First-principles data

BaMg3GeN4 (Cm) / DFT-r2SCAN / elastic constant (C11) 195 GPa / elastic constant (C12) 75.6 GPa / elastic constant (C13) 66.9 GPa / elastic constant (C22) 222 GPa / elastic constant (C23) 65.6 GPa / elastic constant (C33) 189 GPa
Na4AgBr5 (#71) / r2SCAN+rVV10 / elastic constant (C11) 46.7 GPa / elastic constant (C12) 13.5 GPa / elastic constant (C13) 25.1 GPa / elastic constant (C22) 56.3 GPa / elastic constant (C23) 13.4 GPa / elastic constant (C33) 45.6 GPa
Rh2O3(III)-type In2O3 / DFT-r2SCAN / elastic constant (C11) 298 GPa / elastic constant (C12) 119 GPa / elastic constant (C13) 143 GPa / elastic constant (C22) 259 GPa / elastic constant (C23) 126 GPa / elastic constant (C33) 260 GPa
AgMo6Te6 (#12) / r2SCAN+rVV10 / elastic constant (C46) 2.6 GPa